DFT results

the reaction CCHCHCHC* + O* → CCHCHCC* + OH* on Mo(110) by optB88-vdW//rev-vdW-DF2 (remark: not checked against measurements) => reaction energy with each species adsorbed separately 0.79 eV
SiO2 (amorphous), reaction Si-O + H2 → Si-H + H-O of one molecule with one Si-O bond, at a typical Si–O–Si linkage of 142°, breaking bond 1.63 Å, target Si bonded to 4 O, leaving O to 2 Si by rev-vdW-DF2 on r2SCAN+rVV10 geometries (remark: the same calculation in r2SCAN+rVV10 missed its lab check on reaction energies; a learned potential made the glass) => Δ_rE relative to the infinitely separated molecule and glass, negative if exoergic 1.41 eV
clean Ru(0001), reaction SiH3(NiPr2) → SiH2(NiPr2)* + H* (SiH3(NiPr2) = (diisopropylamino)silane), A = 1.01 nm² per cell by RPBE//r2SCAN+rVV10 (remark: not checked against measurements; other bonds change too) => reaction energy from the separated reactants to the adsorbed products -2.35 eV
a-Al2O3 with a surface OH coverage of 7.2 per nm², reaction [C2H3O2]* + MoCp2H2 → H* + [C2H3O2]MoH(C5H5)2* (MoCp2H2 = bis(cyclopentadienyl)dihydridomolybdenum) at a full inhibitor layer of acetic acid (bound by AcOH + OH* → C2H3O2* + H2O; 5.4 per nm²), A = 1.11 nm² per cell by optB88-vdW//r2SCAN+rVV10 (remark: not checked against measurements; one patch of a glass that a learned potential made; other bonds change too; the reference layer relaxed to a lower form; the slab has a lower form) => reaction energy from the separated reactants to the adsorbed products 1.11 eV
hydroxylated HfO2(-111) in the monoclinic phase, with terminal OH at 2.3 per nm², bridging OH at 2.3 per nm² and H2O at 2.3 per nm², etch step *Hf + *OH + HBr(g) → *Hf-Br + H2O(g) (HBr turning OH into H2O), surface area of 1.31 nm² per cell by HSE06-D3(BJ)//r2SCAN+rVV10 (remark: not checked against measurements) => ΔE_rxn (separated reactants → separated products) -0.71 eV, reaction energy from the separated reactants to the adsorbed products, before desorption -1.78 eV, E_des of the gaseous product 1.07 eV
bond scission of adsorbed SiHCH2CHCH2 that gives CH2CHCH2* and SiH* on the Si-terminated (111) surface of NiSi2 by rev-vdW-DF2 (remark: not checked against measurements) => reaction energy with each species adsorbed separately 0.38 eV
SiN(C(CH3)(NCH3))(CH3)_ad → Me-amd_ad + Si_ad at the copper (111) surface, Me-amd: N,N'-dimethylacetamidinate by rev-vdW-DF2 (remark: not checked against measurements) => reaction energy with each species adsorbed separately 0.51 eV
HCl* → Cl* + H* on W(110) by optB88-vdW//rev-vdW-DF2 (remark: not checked against measurements) => reaction energy with each species adsorbed separately -2.32 eV
Rh(CH3)(CO)2* → Rh(CO)2* + CH3* on Rh(211) by r2SCAN+rVV10//rev-vdW-DF2 (remark: this method puts whole depositions too far uphill; the slab's lower magnetic state isn't used) => reaction energy with each species adsorbed separately -0.30 eV
reaction EtCpH* → (EtCp)* + H* on Al-terminated RuAl(100), EtCpH: 1-ethylcyclopentadiene by r2SCAN+rVV10//rev-vdW-DF2 (remark: not checked against measurements) => reaction energy with each species adsorbed separately -0.01 eV
the reaction Al(C2H5)* → Al* + C2H5* on Al-terminated Al3Ti(110) by RPBE//rev-vdW-DF2 (remark: this method puts whole depositions too far uphill) => reaction energy with each species adsorbed separately 0.52 eV
surface dissociation step CH2CH* + * → CH2C* + H* on Al/Ir-terminated IrAl(110) by r2SCAN+rVV10//rev-vdW-DF2 (remark: not checked against measurements) => reaction energy with each species adsorbed separately 0.02 eV
CH2CH* + O* -> CH2C* + OH* on Co (0001) by r2SCAN+rVV10//rev-vdW-DF2 (remark: not checked against measurements) => reaction energy with each species adsorbed separately -0.08 eV
O2* → 2 O* on O-precovered Ir(111) (9.7 O/nm²), in-plane cell area 1.03 nm² by optB88-vdW//rev-vdW-DF2 (remark: not checked against measurements; the layer rearranges into a higher form than its reference, and a lower one may exist; the search may have missed a lower arrangement of the layer) => reaction energy with each species adsorbed separately -1.10 eV
surface reaction CH3N(CH3)CH2C(CH3)O* → CH3N(CH3)CH2C(CH2)O* + H* on the Ni-terminated δ-Ni2Si(100) surface (axes b < a < c) by optB88-vdW//rev-vdW-DF2 (remark: not checked against measurements) => reaction energy with each species adsorbed separately -0.07 eV
otherwise clean Si(001)-(2×1) with rebonded SB step edges, reaction Cl* + H* → HCl(g) (recombinative desorption) at the two atoms of the upper terrace's last dimer (Si-Cl and Si-H), A = 4.73 nm² per surface cell by rev-vdW-DF2//r2SCAN+rVV10 (remark: not checked against measurements; a structure isn't fully relaxed; its electronic state is in doubt; the steps were kept buckled, though a level form with spins is lower in some methods) => reaction energy to the adsorbed products, before desorption 2.48 eV